Crystal & Theory & Remark & Result \\
\hline
isolated Hf adatom on Cu(110) & RPBE & the same calculation in r2SCAN+rVV10 missed its lab check on barriers; the adatom is metastable, as it's lower once it enters or rearranges the surface; the adatom is partly embedded, or the surface buckles under it & hopping diffusion barrier in the easiest direction 0.251 eV; hopping diffusion barrier in the second easiest direction 2.009 eV; barrier for exchange with a surface atom 0.024 eV \\
isolated Au adatom on Fe(100) & r2SCAN+rVV10 & this method missed its lab check on barriers & hopping diffusion barrier in the easiest direction 0.608 eV; barrier for exchange with a surface atom 0.991 eV \\
single adatom of Mo on Al(111) with one quarter of its top-layer sites taken by Si & r2SCAN+rVV10 & not checked against measurements; the adatom is metastable, as it's lower once it enters or rearranges the surface; the added element's arrangement is assumed & hopping diffusion barrier in the easiest direction 1.135 eV; barrier for exchange with a surface atom 0.170 eV \\
isolated Ta adatom on Mo(211) & r2SCAN+rVV10 & this method missed its lab check on barriers; the slab's magnetism may be an artefact & hopping diffusion barrier in the easiest direction 0.525 eV; hopping diffusion barrier in the second easiest direction 2.810 eV \\
Hf/β-Si3N4(0001) (single adatom, clean surface) & PBEsol & the same calculation in r2SCAN+rVV10 missed its lab check on barriers; the adatom is metastable, as it's lower once it enters or rearranges the surface; it may sink or react before it hops; the surface is metastable, as it has a lower form & hopping diffusion barrier in the easiest direction 2.743 eV \\
single Ru adatom on 1 ML pseudomorphic Cu/Pt(111) & PBEsol & not checked against measurements; the adatom is metastable, as it's lower once it enters or rearranges the surface; it's partly embedded in the top layer; functionals disagree on its spin; the added element's arrangement is assumed & hopping diffusion barrier in the easiest direction 0.438 eV; barrier for exchange with a surface atom 0.004 eV \\
Ga/Cl/Si(100)-(2×1) (single Ga adatom, one Cl per dimer atom) & HSE06//r2SCAN+rVV10 & the same calculation in r2SCAN+rVV10 missed its lab check on barriers; may depend on the cell and k-mesh & hopping diffusion barrier in the easiest direction 0.250 eV \\
one Mn adatom on strained Ta(110) (ε_xx = ε_yy = +1.5%) & PBEsol & not checked against measurements & hopping diffusion barrier in the easiest direction 0.428 eV \\
a single F adatom on monolayer 1T-HfSe2 & rev-vdW-DF2 & the same calculation in r2SCAN+rVV10 missed its lab check on barriers & hopping diffusion barrier in the easiest direction 0.798 eV \\
a single Sb adatom on Ni(111) & RPBE & the same calculation in r2SCAN+rVV10 missed its lab check on barriers & hopping diffusion barrier in the easiest direction 0.072 eV \\
single Co adatom, θ-TaN(0001) with full NH coverage in place of the next N & rev-vdW-DF2 & the same calculation in r2SCAN+rVV10 missed its lab check on barriers; an idealized termination & hopping diffusion barrier in the easiest direction 1.062 eV \\
a single Zr adatom on bare NiSi(010), in the setting Pnma, whose b is the shortest axis & r2SCAN+rVV10 & this method missed its lab check on barriers; the adatom is metastable, as it's lower once it enters or rearranges the surface; it may sink or react before it hops; the thin slab distorts; the surface is metastable, as it has a lower form & hopping diffusion barrier in the easiest direction 1.790 eV \\
single O adatom on clean TaC(100) & r2SCAN+rVV10 & this method missed its lab check on barriers & hopping diffusion barrier in the easiest direction 1.317 eV \\
isolated Sn adatom on Ti(0001) & PBEsol & the same calculation in r2SCAN+rVV10 missed its lab check on barriers; the program warned about an electronic state & hopping diffusion barrier in the easiest direction 0.018 eV \\
single Hf adatom on clean AlN(10-10) & r2SCAN+rVV10 & this method missed its lab check on barriers; the adatom is metastable, as it's lower once it enters or rearranges the surface; assumes that the spin changes freely along the path & hopping diffusion barrier in the easiest direction 1.077 eV; hopping diffusion barrier in the second easiest direction 3.311 eV \\
isolated Ti adatom on Rh(111) & PBEsol & the same calculation in r2SCAN+rVV10 missed its lab check on barriers & hopping diffusion barrier in the easiest direction 0.313 eV \\
isolated Al adatom on Au(100) & r2SCAN+rVV10 & this method missed its lab check on barriers & hopping diffusion barrier in the easiest direction 0.873 eV \\
a single Co adatom on one layer of pseudomorphic Rh on Ir(111) & PBEsol & not checked against measurements; the added element's arrangement is assumed & hopping diffusion barrier in the easiest direction 0.232 eV \\
isolated Ta adatom on Ru(0001) under 3% biaxial compressive strain & RPBE & not checked against measurements & hopping diffusion barrier in the easiest direction 0.481 eV \\
a single Sn adatom on bare InAs(110) & rev-vdW-DF2 & the same calculation in r2SCAN+rVV10 missed its lab check on barriers; the adatom is metastable, as it's lower once it enters or rearranges the surface & hopping diffusion barrier in the easiest direction 0.392 eV; hopping diffusion barrier in the second easiest direction 0.876 eV \\
isolated Mn adatom on Mg(0001) & PBEsol & the same calculation in r2SCAN+rVV10 missed its lab check on barriers & hopping diffusion barrier in the easiest direction 0.025 eV \\
isolated S atom adsorbed on the bare (10-10) facet of wurtzite ZnO & PBEsol & the same calculation in r2SCAN+rVV10 missed its lab check on barriers; assumes that the spin changes freely along the path & hopping diffusion barrier in the easiest direction 1.363 eV; hopping diffusion barrier in the second easiest direction 1.363 eV \\
adsorbed W monomer on ML 1T-PtS2 & HSE06//r2SCAN+rVV10 & the same calculation in r2SCAN+rVV10 missed its lab check on barriers; the adatom is metastable, as it's lower once it enters or rearranges the surface; it may sink or react before it hops; assumes that the spin changes freely along the path & hopping diffusion barrier in the easiest direction 0.803 eV \\
isolated In adatom on Pd(111) & r2SCAN+rVV10 & this method missed its lab check on barriers; the slab's magnetism may be an artefact & hopping diffusion barrier in the easiest direction 0.105 eV \\
Cr/β-Mo2N(001) (single adatom, clean surface) & r2SCAN+rVV10 & this method missed its lab check on barriers; the slab's magnetism may be an artefact & hopping diffusion barrier in the easiest direction 0.440 eV \\
lone tin adatom on monolayer MoSe2 & r2SCAN+rVV10 & this method missed its lab check on barriers & hopping diffusion barrier in the easiest direction 0.193 eV \\
single Y adatom on bare Ti-terminated TiN(111) & r2SCAN+rVV10 & this method missed its lab check on barriers; the program warned about an electronic state; the slab's magnetism may be an artefact & hopping diffusion barrier in the easiest direction 0.076 eV \\
isolated O adatom on Zr(0001) & PBEsol & the same calculation in r2SCAN+rVV10 missed its lab check on barriers & hopping diffusion barrier in the easiest direction 0.830 eV \\
single Ag adatom on clean ZrN(100) & RPBE & the same calculation in r2SCAN+rVV10 missed its lab check on barriers; the program warned about an electronic state & hopping diffusion barrier in the easiest direction 0.016 eV \\
single Ir adatom on monolayer h-BN under 1.5% of biaxial tension & rev-vdW-DF2 & the same calculation in r2SCAN+rVV10 missed its lab check on barriers; functionals disagree on its spin & hopping diffusion barrier in the easiest direction 0.415 eV \\
adsorbed Ga monomer on ML 1T-PtSe2 & r2SCAN+rVV10 & this method missed its lab check on barriers; may depend on the cell and k-mesh & hopping diffusion barrier in the easiest direction 0.234 eV \\
single Ru adatom on graphene under 1.5% of biaxial tension & r2SCAN+rVV10 & this method missed its lab check on barriers & hopping diffusion barrier in the easiest direction 0.557 eV \\